Simulation summary

N on O's site next to N on O's site in theta-Al2O3 in C2/m (charge -1, spin 1/2, on the O site with 3 Al at a mean 1.79 Å and the O site with 3 Al at a mean 1.79 Å, about C2h symmetry, nucleus: Al with 3 O at 1.77 to 1.80 Å and 1 N at 1.78 Å, 1.78 Å from the atom with the most spin, mean of 4 alike) was studied in HSE06 hybrid DFT (remark: this charge is never the stable one; the isotropic part lacks core polarization), where its principal ²⁷Al hyperfine value (smallest in size) equals -20.7 MHz, its principal ²⁷Al hyperfine value (middle in size) equals -21.4 MHz and its principal ²⁷Al hyperfine value (largest in size) equals -23.8 MHz.

Within HSE06 hybrid DFT, Y on Al's site next to Y on Al's site in wurtzite AlN in P63mc (charge -1, spin 1/2, about Cs symmetry, nucleus: Al with 4 N at 1.85 to 1.90 Å, 3.18 Å from the atom with the most spin, mean of 2 alike) (remark: rough, as it's sensitive to the k-mesh; the isotropic part lacks core polarization) is found to have a principal ²⁷Al hyperfine value (smallest in size) of 19.7 MHz, a principal ²⁷Al hyperfine value (middle in size) of 19.9 MHz and a principal ²⁷Al hyperfine value (largest in size) of 21.9 MHz.